First-principles data

| crystal | case | theory | substitutional energy [eV] |
|---|---|---|---|
| CuAl2-type dichromium boride | Cu dopant on a Cr site (Cu_Cr), 1 of 16 replaced | PET-OMat-S (machine-learned potential) | 1.71 |